Calculated properties

Task: estimate the r²SCAN result for Al6C3N2 (space group R-3m) (at 300 K).
Answer: upper cut-off frequency enclosing 50% of the integrated spectral thermal conductivity κ(ω) 161 cm^-1 and upper cut-off frequency enclosing 90% of the integrated spectral thermal conductivity κ(ω) 357 cm^-1

Task: estimate the r²SCAN result for Ir3Si4 (space group No. 62) (calculated at 600 K).
Answer: upper cut-off frequency enclosing 50% of the integrated spectral thermal conductivity κ(ω) 62 cm^-1 and upper cut-off frequency enclosing 90% of the integrated spectral thermal conductivity κ(ω) 142 cm^-1

Task: estimate the r2SCAN+rVV10 result for CuInTe2 (space group I-42d) (at 300 K).
Answer: upper cut-off frequency enclosing 50% of the integrated spectral thermal conductivity κ(ω) 31 cm^-1 and upper cut-off frequency enclosing 90% of the integrated spectral thermal conductivity κ(ω) 68 cm^-1

Q: What does r²SCAN give for B-type Dy2O3 (calculated at 300 K)?
A: The upper cut-off frequency enclosing 50% of the integrated spectral thermal conductivity κ(ω) is 52 cm^-1 and the upper cut-off frequency enclosing 90% of the integrated spectral thermal conductivity κ(ω) is 179 cm^-1.

Task: estimate the r2SCAN+rVV10 result for BaP4Te2 (space group No. 62) (calculated at 300 K).
Answer: upper cut-off frequency enclosing 50% of the integrated spectral thermal conductivity κ(ω) 66 cm^-1 and upper cut-off frequency enclosing 90% of the integrated spectral thermal conductivity κ(ω) 188 cm^-1

Task: estimate the r²SCAN result for Mg2NF (space group No. 141) (calculated at 600 K).
Answer: upper cut-off frequency enclosing 50% of the integrated spectral thermal conductivity κ(ω) 88 cm^-1 and upper cut-off frequency enclosing 90% of the integrated spectral thermal conductivity κ(ω) 339 cm^-1

Q: What does r2SCAN+rVV10 give for stannite-type Cu2CdGeTe4 (calculated at 300 K)?
A: The upper cut-off frequency enclosing 50% of the integrated spectral thermal conductivity κ(ω) is 28 cm^-1 and the upper cut-off frequency enclosing 90% of the integrated spectral thermal conductivity κ(ω) is 74 cm^-1.

Task: estimate the r²SCAN result for iron pyrite (FeS2) (calculated at 300 K).
Answer: upper cut-off frequency enclosing 50% of the integrated spectral thermal conductivity κ(ω) 174 cm^-1 and upper cut-off frequency enclosing 90% of the integrated spectral thermal conductivity κ(ω) 308 cm^-1

Task: estimate the r2SCAN+rVV10 result for AgSc5Se8 (space group No. 216) (calculated at 600 K).
Answer: upper cut-off frequency enclosing 50% of the integrated spectral thermal conductivity κ(ω) 28 cm^-1 and upper cut-off frequency enclosing 90% of the integrated spectral thermal conductivity κ(ω) 106 cm^-1

Q: What does r²SCAN give for TiRuRhGa (space group F-43m) (at 300 K)?
A: The upper cut-off frequency enclosing 50% of the integrated spectral thermal conductivity κ(ω) is 129 cm^-1 and the upper cut-off frequency enclosing 90% of the integrated spectral thermal conductivity κ(ω) is 206 cm^-1.

Task: estimate the r²SCAN result for ordered Mg0.5Zn0.5S (space group No. 115) (calculated at 600 K).
Answer: upper cut-off frequency enclosing 50% of the integrated spectral thermal conductivity κ(ω) 58 cm^-1 and upper cut-off frequency enclosing 90% of the integrated spectral thermal conductivity κ(ω) 139 cm^-1

Task: estimate the r²SCAN result for Cu2CdSiSe4 (space group No. 121) (calculated at 300 K).
Answer: upper cut-off frequency enclosing 50% of the integrated spectral thermal conductivity κ(ω) 26 cm^-1 and upper cut-off frequency enclosing 90% of the integrated spectral thermal conductivity κ(ω) 57 cm^-1

Q: What does r²SCAN give for NaCuO2 (space group No. 12) (calculated at 600 K)?
A: The upper cut-off frequency enclosing 50% of the integrated spectral thermal conductivity κ(ω) is 121 cm^-1 and the upper cut-off frequency enclosing 90% of the integrated spectral thermal conductivity κ(ω) is 294 cm^-1.

Q: What does r²SCAN give for AlB2 (space group No. 191) (calculated at 300 K)?
A: The upper cut-off frequency enclosing 50% of the integrated spectral thermal conductivity κ(ω) is 261 cm^-1 and the upper cut-off frequency enclosing 90% of the integrated spectral thermal conductivity κ(ω) is 575 cm^-1.

Q: What does r²SCAN give for AgPdInO4 (space group No. 74) (calculated at 600 K)?
A: The upper cut-off frequency enclosing 50% of the integrated spectral thermal conductivity κ(ω) is 63 cm^-1 and the upper cut-off frequency enclosing 90% of the integrated spectral thermal conductivity κ(ω) is 309 cm^-1.

Q: What does r²SCAN give for Y5Ru2O12 (space group No. 12) (calculated at 600 K)?
A: The upper cut-off frequency enclosing 50% of the integrated spectral thermal conductivity κ(ω) is 70 cm^-1 and the upper cut-off frequency enclosing 90% of the integrated spectral thermal conductivity κ(ω) is 211 cm^-1.

Q: What does r2SCAN+U give for CoAl3O6 (space group R3) (at 300 K)?
A: The upper cut-off frequency enclosing 50% of the integrated spectral thermal conductivity κ(ω) is 146 cm^-1 and the upper cut-off frequency enclosing 90% of the integrated spectral thermal conductivity κ(ω) is 303 cm^-1.

Q: What does r2SCAN+rVV10 give for Ba3SrS4 (space group Cmmm) (at 300 K)?
A: The upper cut-off frequency enclosing 50% of the integrated spectral thermal conductivity κ(ω) is 36 cm^-1 and the upper cut-off frequency enclosing 90% of the integrated spectral thermal conductivity κ(ω) is 96 cm^-1.

Q: What does r²SCAN give for Ra2ScO3F (space group No. 107) (calculated at 600 K)?
A: The upper cut-off frequency enclosing 50% of the integrated spectral thermal conductivity κ(ω) is 41 cm^-1 and the upper cut-off frequency enclosing 90% of the integrated spectral thermal conductivity κ(ω) is 313 cm^-1.

Q: What does r²SCAN give for Er(SeO3)F (space group No. 14) (calculated at 300 K)?
A: The upper cut-off frequency enclosing 50% of the integrated spectral thermal conductivity κ(ω) is 50 cm^-1 and the upper cut-off frequency enclosing 90% of the integrated spectral thermal conductivity κ(ω) is 153 cm^-1.

Q: What does r2SCAN+U give for Mg2TaMoO6 (space group No. 146) (calculated at 600 K)?
A: The upper cut-off frequency enclosing 50% of the integrated spectral thermal conductivity κ(ω) is 68 cm^-1 and the upper cut-off frequency enclosing 90% of the integrated spectral thermal conductivity κ(ω) is 136 cm^-1.

Q: What does r²SCAN give for MgPdO3 (space group R3c) (at 600 K)?
A: The upper cut-off frequency enclosing 50% of the integrated spectral thermal conductivity κ(ω) is 105 cm^-1 and the upper cut-off frequency enclosing 90% of the integrated spectral thermal conductivity κ(ω) is 215 cm^-1.

Task: estimate the r2SCAN+U result for CaMn(BO3)2 (space group No. 148) (calculated at 300 K).
Answer: upper cut-off frequency enclosing 50% of the integrated spectral thermal conductivity κ(ω) 99 cm^-1 and upper cut-off frequency enclosing 90% of the integrated spectral thermal conductivity κ(ω) 241 cm^-1

Q: What does r²SCAN give for PdF4 (space group Fdd2) (at 300 K)?
A: The upper cut-off frequency enclosing 50% of the integrated spectral thermal conductivity κ(ω) is 50 cm^-1 and the upper cut-off frequency enclosing 90% of the integrated spectral thermal conductivity κ(ω) is 141 cm^-1.